Calculated properties

Formula & Case & Method & Remark & Result \\
\hline
a Si dangling bond (backed by two C and one N) near the interface of nitrided SiO2 on 4H-SiC(11-20) & 0.6 Å into the 4H-SiC from interface 1, total charge +1, reaction: Si-H + H on an anion → bare Si + H2 & HISS + transition-state theory with a kT/h prefactor & one path at one site in one model; the same calculation in HSE06 missed its lab check & log10 of the zero-point-corrected forward rate per second (at 125 °C) -14.3; log10 of the zero-point-corrected forward rate per second (at 400 °C) -2.9; log10 of the zero-point-corrected reverse rate per second (at 125 °C) 6.6; log10 of the zero-point-corrected reverse rate per second (at 400 °C) 9.4 \\
the gas-phase ion-pair formation e⁻ + tBuI → tBu⁺ + I⁻ + e⁻ & parent molecule: tert-butyl iodide & B2GP-PLYP-D3(BJ)//ωB97X-D3(BJ) & not checked against measurements & thermochemical threshold energy at 0 K 6.05 eV \\